DFT results

Formula; Functional; Remark; log10 of the site-normalized backward rate constant in s⁻¹ at unit coverages, 300 °C
loss of one H atom from adsorbed IrH(CO)4 to the Ir(111) surface, leaving Ir(CO)4* and H*; harmonic transition-state theory on optB88-vdW//rev-vdW-DF2; "the same calculation in rev-vdW-DF2 missed its lab check on barriers; a ligand is bound by another atom than usual; it probably has a faster way to split; only an estimate, as no saddle converged; a reactant or product has no intact minimum"; 8.6